Computed values

SrAuSbSe3 (#11), neutral gold monovacancy, pure-element reservoirs, 24-atom supercell / MACE-MPA-0 (machine-learned potential) / ΔEf 0.35 eV
LaRhGa (#129), neutral interstitial hydrogen atom, pure-element reservoirs, 24-atom supercell / HSE06 (remark: doubtful: it includes the strain energy of another functional's geometry) / ΔEf -0.69 eV
Ga5AlP2As4 (#156), neutral phosphorus interstitial, pure-element reservoirs, 36-atom supercell / MS0 (remark: doubtful: it includes the strain energy of another functional's geometry) / ΔEf 3.02 eV
AgCuZn2 (#119), neutral copper-on-silver antisite defect, pure-element reservoirs, 36-atom supercell / HSE06 (remark: doubtful: it includes the strain energy of another functional's geometry) / ΔEf -0.24 eV
ZrTaIr6 (#123), neutral tantalum monovacancy, pure-element reservoirs, 32-atom supercell / HSE06 (remark: doubtful: it includes the strain energy of another functional's geometry) / ΔEf 7.23 eV
CoPtNi6 (P4/mmm), neutral Pt-on-Co antisite, 32-atom cell, from the pure elements / r2SCAN (remark: doubtful: it includes the strain energy of another functional's geometry) / ΔEf -0.07 eV
LaGaOSe2 (#29), neutral interstitial lithium atom, pure-element reservoirs, 40-atom supercell / SevenNet-l3i5 (machine-learned potential) / ΔEf -1.12 eV
Hf5Te8 (C2/m), neutral Hf vacancy (site 3 of 3), 26-atom cell, Hf-rich / SevenNet-l3i5 (machine-learned potential) / ΔEf 1.59 eV
Au2InAl3 (P-4m2), neutral Au interstitial, 24-atom cell, from the pure elements / vdW-DF-cx (remark: doubtful: it includes the strain energy of another functional's geometry) / ΔEf 0.70 eV
Au4Hf2ZrSn4 (#121), neutral zirconium-on-tin antisite defect (site 1 of 2), pure-element reservoirs, 33-atom supercell / r2SCAN+rVV10 / ΔEf 2.14 eV
Ag2SnSb (P21/m), neutral Ag-on-Sn antisite, 32-atom cell, from the pure elements / HSE06 (remark: doubtful: it includes the strain energy of another functional's geometry) / ΔEf 0.14 eV
In4Al4As3Sb5 (Fmm2), neutral As-on-Al antisite (next to 2 As and 2 Sb), 32-atom cell, from the pure elements / PET-OMAD-S (machine-learned potential) / ΔEf 1.45 eV